When Mo₂Y₂O₇ [Fd3̄m] is calculated with SCAN, the density of states within about 0.4 eV of the Fermi level is 0.211 states/eV per atom, the spin polarisation near the Fermi level is 99.94 % and the largest spin moment on one atom is 1.754 μB. When NbHf₂Sr₃O₉ [P4/mmm] is calculated with r2SCAN (remark: doubtful), the density of states within about 0.4 eV of the Fermi level is 0.152 states/eV per atom. When Cu₆SbAsSe₈ [Amm2] (+1.5% biaxial strain in the (001) plane, other dimensions held) is calculated with LDA, the density of states within about 0.4 eV of the Fermi level is 0.421 states/eV per atom. We ran LDA on ZrTi2SnTe8 [C2/m] (-2.25% uniaxial strain along [010], other dimensions held) and found that its density of states within about 0.4 eV of the Fermi level is 0.513 states/eV per atom. We ran PBE on NiHfSi₄ [P2/c] (at 6 GPa) and found that its density of states within about 0.4 eV of the Fermi level is 0.324 states/eV per atom. We ran PBEsol on BiAl₁₀InBa₁₀ [Pmm2] (+0.8% biaxial strain in the (001) plane) and found that its density of states within about 0.4 eV of the Fermi level is 0.534 states/eV per atom, its energy relative to the unstrained cell is 0.926 meV/atom and its mean in-plane stress, positive in tension is 0.569 GPa. We ran PBEsol on Zr10AlGaPb6 [P-31m] (on the lattice of Zr10AlGaSn6) and found that its density of states within about 0.4 eV of the Fermi level is 0.587 states/eV per atom. We ran rev-vdW-DF2 on MoS2 [Pa-3] (at 1.5 GPa) and found that its density of states within about 0.4 eV of the Fermi level is 0.765 states/eV per atom, its spin polarisation near the Fermi level is 2.66 % and its largest spin moment on one atom is 1.145 μB. When La5Pb3 [P63/mcm] is calculated with PBE, the density of states within about 0.4 eV of the Fermi level is 1.097 states/eV per atom. When MoTaHfC₃ [P3̄m1] (-1.5% uniaxial strain along [11-20]) is calculated with WC, the density of states within about 0.4 eV of the Fermi level is 0.349 states/eV per atom. We ran PBE on Pd₃Co₅Fe₈ [Cmm2] (-1.5% biaxial strain in the (001) plane) and found that its density of states within about 0.4 eV of the Fermi level is 0.822 states/eV per atom, its spin polarisation near the Fermi level is -59.04 %, its largest spin moment on one atom is 2.849 μB, its energy relative to the unstrained cell is 5.176 meV/atom and its mean in-plane stress, positive in tension is -4.156 GPa. We ran PBE on Fe (elemental iron) [I4/mmm] (-1% biaxial strain in the (001) plane) and found that its density of states within about 0.4 eV of the Fermi level is 1.220 states/eV per atom, its largest spin moment on one atom is 1.590 μB, its energy relative to the unstrained cell is 3.350 meV/atom and its mean in-plane stress, positive in tension is -5.035 GPa. When unstrained Fe (γ, Fm-3m) is measured, the ordered moment is 0.7 μB (for Fe, neutron diffraction). We ran PBE on spinel cobalt(II,III) sulfide (+0.75% uniaxial strain along [001]) and found that its density of states within about 0.4 eV of the Fermi level is 0.613 states/eV per atom. We ran PBEsol on Ni₄MgS₆ [R3̄] (-0.5% uniaxial strain along [0001]) and found that its density of states within about 0.4 eV of the Fermi level is 0.585 states/eV per atom, its energy relative to the unstrained cell is 0.139 meV/atom and its uniaxial stress, positive in tension is -0.552 GPa. When Al₃Zr₄C₆ [P6₃/mmc] (at 10 GPa) is calculated with SCAN, the density of states within about 0.4 eV of the Fermi level is 0.084 states/eV per atom. When Sn₃GaHf₅ [P6₃/mcm] (-0.5% uniaxial strain along [1-100]) is calculated with r2SCAN, the density of states within about 0.4 eV of the Fermi level is 0.507 states/eV per atom. We ran r2SCAN on Hf2WMo3N6 [P3m1] (+1.6% uniaxial strain along [0001]) and found that its density of states within about 0.4 eV of the Fermi level is 0.386 states/eV per atom, its energy relative to the unstrained cell is 4.950 meV/atom and its uniaxial stress, positive in tension is 9.558 GPa. We ran PBEsol on Sn₇Pt₃ [Im3̄m] and found that its density of states within about 0.4 eV of the Fermi level is 0.432 states/eV per atom. We ran RPBE on Cu₇Co₂Fe₃ [P4̄m2] (at 16 GPa) and found that its density of states within about 0.4 eV of the Fermi level is 0.850 states/eV per atom, its spin polarisation near the Fermi level is -61.46 % and its largest spin moment on one atom is 2.551 μB. When Co2PtNiGe8 [C2/m] is calculated with PBEsol, the density of states within about 0.4 eV of the Fermi level is 0.332 states/eV per atom. When MoTi₃S₂Se₆ [P3m1] is calculated with LDA, the density of states within about 0.4 eV of the Fermi level is 0.354 states/eV per atom. We ran r2SCAN on delta-molybdenum mononitride [P6₃mc] (-1% uniaxial strain along [0001]) (remark: doubtful: the average over energy may be far from the value at the Fermi level itself, and can even change the other way) and found that its density of states within about 0.4 eV of the Fermi level is 0.358 states/eV per atom. We ran PBEsol on Co₈Mo₃Ti [P4̄m2] (+1% biaxial strain in the (001) plane) and found that its density of states within about 0.4 eV of the Fermi level is 1.601 states/eV per atom, its spin polarisation near the Fermi level is -12.04 %, its largest spin moment on one atom is 0.548 μB, its energy relative to the unstrained cell is 2.749 meV/atom and its mean in-plane stress, positive in tension is 4.111 GPa. We ran r2SCAN on Ti₈CN₇ [Cmmm] (+1% biaxial strain in the (001) plane) and found that its density of states within about 0.4 eV of the Fermi level is 0.393 states/eV per atom, its energy relative to the unstrained cell is 3.710 meV/atom and its mean in-plane stress, positive in tension is 6.417 GPa. When InVLu [Fmm2] (+0.75% biaxial strain in the (010) plane) is calculated with PBEsol, the density of states within about 0.4 eV of the Fermi level is 0.707 states/eV per atom, the largest spin moment on one atom is 2.109 μB, the energy relative to the unstrained cell is 1.261 meV/atom and the mean in-plane stress, positive in tension is 1.202 GPa. When Hf3Zr2S5Te5 [P3m1] (+0.5% biaxial strain in the (0001) plane) is calculated with LDA (remark: doubtful), the density of states within about 0.4 eV of the Fermi level is 0.220 states/eV per atom. When VWO₄ [P2₁/c] (no spin) is calculated with LDA+U, the density of states within about 0.4 eV of the Fermi level is 0.396 states/eV per atom. We ran PBEsol on Pt₂Co₃Si₁₀ [I4/mmm] (on the lattice of Co3Ni2Si10) and found that its density of states within about 0.4 eV of the Fermi level is 0.208 states/eV per atom. When Zn₁₃Sr [Fm3̄c] is calculated with PBEsol, the density of states within about 0.4 eV of the Fermi level is 0.158 states/eV per atom. We ran PBE+SOC on W₂NbTa [Pm] and found that its density of states within about 0.4 eV of the Fermi level is 0.655 states/eV per atom. When Pd₂TeSe₃ [Pc] (-4.5% biaxial strain in the (001) plane, other dimensions held) is calculated with optB88-vdW, the density of states within about 0.4 eV of the Fermi level is 0.541 states/eV per atom. When Rh5PtB6 [R32] is calculated with LDA, the density of states within about 0.4 eV of the Fermi level is 0.239 states/eV per atom.